Computed values

| Crystal | Case | Method | Remark | Result |
|---|---|---|---|---|
| TaCl₅ precursor or reactant on a fluorinated hexagonal wurtzite ZnO(10-10) surface with 11.9 fluorine atoms per nm² | coverage 0.75 × 10¹⁴ cm⁻², molecular state | r²SCAN+rVV10 | the surface is metastable, as it has a lower form; at best metastable, as a reacted form is lower in r2SCAN+rVV10; a bond of the surface opens | distortion energy of the surface on adsorption 2.53 eV; E(adsorbate in adsorbed geometry) − E(relaxed free adsorbate) 1.26 eV; interaction energy (E_int) of the distorted fragments, adsorbate and surface -5.46 eV; E_ads,nl (nonlocal dispersion part of the adsorption energy) -0.55 eV; change in zero-point energy upon adsorption 0.03 eV; largest harmonic wavenumber of the adsorbed species 413 cm-1 |
| atomic Cl adsorbed on α-cristobalite SiO2(101) with 2.4 OSiMe3 and 2.4 OH per nm² | coverage of 0.61 × 10¹⁴ cm⁻² | r²SCAN+rVV10 | one of several forms of this termination; at best metastable, as a reacted form is lower in r2SCAN+rVV10 | distortion energy of the surface on adsorption 0.44 eV; interaction energy (E_int) of the distorted fragments, adsorbate and surface -1.08 eV; E_ads,nl (nonlocal dispersion part of the adsorption energy) -0.16 eV; change in zero-point energy upon adsorption 0.02 eV; largest harmonic wavenumber of the adsorbed species 167 cm-1 |
| ReO3Me adsorbed on bare Cu(111) | coverage 1.14 × 10¹⁴ cm⁻², molecular state | r²SCAN+rVV10 | - | distortion energy of the surface on adsorption 0.14 eV; E(adsorbate in adsorbed geometry) − E(relaxed free adsorbate) 2.02 eV; interaction energy (E_int) of the distorted fragments, adsorbate and surface -3.16 eV; E_ads,nl (nonlocal dispersion part of the adsorption energy) -0.48 eV |
| fluorinated m-ZrO₂(-111) (18.0 F/nm²) with adsorbed SF₆ | coverage 0.75 × 10¹⁴ cm⁻², molecular state | r²SCAN+rVV10 | the surface is metastable, as it has a lower form | distortion energy of the surface on adsorption 0.02 eV; E(adsorbate in adsorbed geometry) − E(relaxed free adsorbate) 0.01 eV; interaction energy (E_int) of the distorted fragments, adsorbate and surface -0.39 eV; E_ads,nl (nonlocal dispersion part of the adsorption energy) -0.27 eV |
| H2O adsorbed on GaAs(100)-(2×2), ending in As dimers with one H each | coverage 0.78 per nm², intact | r²SCAN+rVV10 | - | distortion energy of the surface on adsorption 0.01 eV; E(adsorbate in adsorbed geometry) − E(relaxed free adsorbate) 0.01 eV; interaction energy (E_int) of the distorted fragments, adsorbate and surface -0.38 eV; E_ads,nl (nonlocal dispersion part of the adsorption energy) -0.11 eV; change in zero-point energy upon adsorption 0.04 eV; largest harmonic wavenumber of the adsorbed species 3841 cm-1 |
| benzaldehyde adsorbed on amorphous Al2O3 with 7.2 OH per nm² | coverage 0.90 × 10¹⁴ cm⁻², molecular state | r²SCAN+rVV10 | one small patch, and a learned potential made the glass; the surface is metastable, as it has a lower form | distortion energy of the surface on adsorption 0.54 eV; E(adsorbate in adsorbed geometry) − E(relaxed free adsorbate) 0.10 eV; interaction energy (E_int) of the distorted fragments, adsorbate and surface -1.83 eV; E_ads,nl (nonlocal dispersion part of the adsorption energy) -0.45 eV |
| SiH₂I₂/TiN(100), clean surface | coverage 0.86 × 10¹⁴ cm⁻², molecular state | r²SCAN+rVV10 | partly dissociated, with a bond stretched by over 18% | distortion energy of the surface on adsorption 0.66 eV; E(adsorbate in adsorbed geometry) − E(relaxed free adsorbate) 3.16 eV; interaction energy (E_int) of the distorted fragments, adsorbate and surface -6.40 eV; E_ads,nl (nonlocal dispersion part of the adsorption energy) -0.52 eV; change in zero-point energy upon adsorption -0.03 eV; largest harmonic wavenumber of the adsorbed species 2171 cm-1 |
| SiMeCl3 adsorbed on hydroxylated monoclinic HfO2(-111), with 2.3 terminal OH and 2.3 bridging OH per nm² | coverage 0.76 × 10¹⁴ cm⁻², molecular state | r²SCAN+rVV10 | at best metastable, as a reacted form is lower in r2SCAN+rVV10 | distortion energy of the surface on adsorption 1.40 eV; E(adsorbate in adsorbed geometry) − E(relaxed free adsorbate) 2.90 eV; interaction energy (E_int) of the distorted fragments, adsorbate and surface -5.64 eV; E_ads,nl (nonlocal dispersion part of the adsorption energy) -0.49 eV |
| SiMe3(NMe2) adsorbed on bare RuO2(110) | coverage 0.85 × 10¹⁴ cm⁻², molecular state | r²SCAN+rVV10 | the slab's magnetism is unchecked; the slab's magnetism is probably much exaggerated; at best metastable, as a reacted form is lower in r2SCAN+rVV10 | distortion energy of the surface on adsorption 0.32 eV; E(adsorbate in adsorbed geometry) − E(relaxed free adsorbate) 0.50 eV; interaction energy (E_int) of the distorted fragments, adsorbate and surface -2.65 eV; E_ads,nl (nonlocal dispersion part of the adsorption energy) -0.74 eV |
| HNEtMe adsorbed on Si(100)-(2×1), with one H on each dimer atom | coverage 0.85 × 10¹⁴ cm⁻², molecular state | r²SCAN+rVV10 | - | distortion energy of the surface on adsorption 0.02 eV; E(adsorbate in adsorbed geometry) − E(relaxed free adsorbate) 0.00 eV; interaction energy (E_int) of the distorted fragments, adsorbate and surface -0.34 eV; E_ads,nl (nonlocal dispersion part of the adsorption energy) -0.21 eV |
| SiH2(NHtBu)2 adsorbed on hydroxylated bixbyite Y2O3(111), with 3.1 bridging OH per nm² | coverage 0.52 × 10¹⁴ cm⁻², molecular state | r²SCAN+rVV10 | - | distortion energy of the surface on adsorption 0.61 eV; E(adsorbate in adsorbed geometry) − E(relaxed free adsorbate) 1.98 eV; interaction energy (E_int) of the distorted fragments, adsorbate and surface -4.73 eV; E_ads,nl (nonlocal dispersion part of the adsorption energy) -0.74 eV |
| SiMe3Cl adsorbed on bare rutile SnO2(110) | coverage 0.78 × 10¹⁴ cm⁻², molecular state | r²SCAN+rVV10 | at best metastable, as a reacted form is lower in r2SCAN+rVV10 | distortion energy of the surface on adsorption 0.12 eV; E(adsorbate in adsorbed geometry) − E(relaxed free adsorbate) 0.13 eV; interaction energy (E_int) of the distorted fragments, adsorbate and surface -1.55 eV; E_ads,nl (nonlocal dispersion part of the adsorption energy) -0.46 eV |
| MgCp2 adsorbed on Si0.5Ge0.5(100)-(2×1), with one Cl on each dimer atom | coverage 0.82 × 10¹⁴ cm⁻², molecular state | r²SCAN+rVV10 | one random arrangement of the alloy; at best metastable, as a reacted form is lower in r2SCAN+rVV10 | distortion energy of the surface on adsorption 0.00 eV; E(adsorbate in adsorbed geometry) − E(relaxed free adsorbate) 0.00 eV; interaction energy (E_int) of the distorted fragments, adsorbate and surface -0.49 eV; E_ads,nl (nonlocal dispersion part of the adsorption energy) -0.35 eV |
| NH₃ on fluorinated bixbyite In₂O₃(111) (10.1 F/nm²) | coverage 0.56 × 10¹⁴ cm⁻², molecular state | r²SCAN+rVV10 | one of several forms of this termination; a bond of the surface opens | distortion energy of the surface on adsorption 0.51 eV; E(adsorbate in adsorbed geometry) − E(relaxed free adsorbate) 0.02 eV; interaction energy (E_int) of the distorted fragments, adsorbate and surface -2.32 eV; E_ads,nl (nonlocal dispersion part of the adsorption energy) -0.18 eV; change in zero-point energy upon adsorption 0.14 eV; largest harmonic wavenumber of the adsorbed species 3579 cm-1 |
| RuCp2/Mo(110) (clean surface) | coverage 0.89 × 10¹⁴ cm⁻², molecular state | r²SCAN+rVV10 | partly dissociated, with a bond stretched by over 18% | distortion energy of the surface on adsorption 0.44 eV; E(adsorbate in adsorbed geometry) − E(relaxed free adsorbate) 8.62 eV; interaction energy (E_int) of the distorted fragments, adsorbate and surface -12.93 eV; E_ads,nl (nonlocal dispersion part of the adsorption energy) -1.12 eV |
| HF/GaP(110), clean surface | coverage 0.80 × 10¹⁴ cm⁻², molecular state | r²SCAN+rVV10 | - | distortion energy of the surface on adsorption 0.11 eV; E(adsorbate in adsorbed geometry) − E(relaxed free adsorbate) 0.08 eV; interaction energy (E_int) of the distorted fragments, adsorbate and surface -0.86 eV; E_ads,nl (nonlocal dispersion part of the adsorption energy) -0.08 eV; change in zero-point energy upon adsorption 0.04 eV; largest harmonic wavenumber of the adsorbed species 2916 cm-1 |
| EtOH adsorbed on Ge(100)-(2×1), with one Cl on each dimer atom | coverage 0.78 × 10¹⁴ cm⁻², molecular state | r²SCAN+rVV10 | - | distortion energy of the surface on adsorption 0.19 eV; E(adsorbate in adsorbed geometry) − E(relaxed free adsorbate) 0.02 eV; interaction energy (E_int) of the distorted fragments, adsorbate and surface -0.64 eV; E_ads,nl (nonlocal dispersion part of the adsorption energy) -0.26 eV |
| BuPO3H2 adsorbed on amorphous Si2N2O with 1.7 NH2, 3.4 OH and 3.4 NH per nm² | coverage 0.85 × 10¹⁴ cm⁻², molecular state | r²SCAN+rVV10 | one small patch, and a learned potential made the glass; the surface is metastable, as it has a lower form | distortion energy of the surface on adsorption 0.31 eV; E(adsorbate in adsorbed geometry) − E(relaxed free adsorbate) 0.17 eV; interaction energy (E_int) of the distorted fragments, adsorbate and surface -2.09 eV; E_ads,nl (nonlocal dispersion part of the adsorption energy) -0.30 eV |
| HI adsorbed on bare anatase TiO2(101) | coverage 0.86 per nm², intact | r²SCAN+rVV10 | at best metastable, as a reacted form is lower in r2SCAN+rVV10 | distortion energy of the surface on adsorption 0.11 eV; E(adsorbate in adsorbed geometry) − E(relaxed free adsorbate) 0.02 eV; interaction energy (E_int) of the distorted fragments, adsorbate and surface -0.67 eV; E_ads,nl (nonlocal dispersion part of the adsorption energy) -0.20 eV; change in zero-point energy upon adsorption 0.04 eV; largest harmonic wavenumber of the adsorbed species 1814 cm-1 |
| Cr(CO)₆ on p(2×2)-O/Ir(111), 0.25 ML O in fcc hollows | coverage 0.98 × 10¹⁴ cm⁻², molecular state | r²SCAN+rVV10 | at best metastable, as a reacted form is lower in r2SCAN+rVV10 | distortion energy of the surface on adsorption 0.01 eV; E(adsorbate in adsorbed geometry) − E(relaxed free adsorbate) 0.03 eV; interaction energy (E_int) of the distorted fragments, adsorbate and surface -0.81 eV; E_ads,nl (nonlocal dispersion part of the adsorption energy) -0.59 eV |
| PhSH adsorbed on β-Si3N4(0001) with 6.0 F and 6.0 NH per nm² | coverage 0.67 × 10¹⁴ cm⁻², molecular state | r²SCAN+rVV10 | - | distortion energy of the surface on adsorption 0.01 eV; E(adsorbate in adsorbed geometry) − E(relaxed free adsorbate) 0.00 eV; interaction energy (E_int) of the distorted fragments, adsorbate and surface -0.56 eV; E_ads,nl (nonlocal dispersion part of the adsorption energy) -0.33 eV |
| H₂S on unpassivated, bare Rh(111) | coverage 1.01 × 10¹⁴ cm⁻², molecular state | r²SCAN+rVV10 | at best metastable, as a reacted form is lower in r2SCAN+rVV10 | distortion energy of the surface on adsorption 0.16 eV; E(adsorbate in adsorbed geometry) − E(relaxed free adsorbate) 0.02 eV; interaction energy (E_int) of the distorted fragments, adsorbate and surface -1.38 eV; E_ads,nl (nonlocal dispersion part of the adsorption energy) -0.26 eV; change in zero-point energy upon adsorption 0.09 eV; largest harmonic wavenumber of the adsorbed species 2472 cm-1 |
| SiCl₄(ads) on diamond(111) with one C–H bond per topmost C atom | coverage 1.14 × 10¹⁴ cm⁻², molecular state | r²SCAN+rVV10 | - | distortion energy of the surface on adsorption 0.00 eV; E(adsorbate in adsorbed geometry) − E(relaxed free adsorbate) 0.00 eV; interaction energy (E_int) of the distorted fragments, adsorbate and surface -0.35 eV; E_ads,nl (nonlocal dispersion part of the adsorption energy) -0.29 eV; change in zero-point energy upon adsorption 0.01 eV; largest harmonic wavenumber of the adsorbed species 618 cm-1 |
| N2H4 adsorbed on θ-TaN(0001), with a full layer of NH in the places of the next N | coverage 1.12 per nm², intact | r²SCAN+rVV10 | an idealized termination | distortion energy of the surface on adsorption 0.04 eV; E(adsorbate in adsorbed geometry) − E(relaxed free adsorbate) 0.00 eV; interaction energy (E_int) of the distorted fragments, adsorbate and surface -0.40 eV; E_ads,nl (nonlocal dispersion part of the adsorption energy) -0.18 eV; change in zero-point energy upon adsorption 0.04 eV; largest harmonic wavenumber of the adsorbed species 3547 cm-1 |